MACE-MPA-0 (machine-learned potential) predicts that Hf2ZrNbO8 [C222] has a G_Hill of 43.10 GPa, a VRH-averaged elastic modulus E of 117.8 GPa, a Poisson's ratio (Voigt–Reuss–Hill average) of 0.367, a longitudinal wave speed c_L in a polycrystal of 5.609 km/s, a transverse elastic wave velocity in the polycrystal of 2.571 km/s and an elastic-constant Debye temperature T_D of 356.2 K.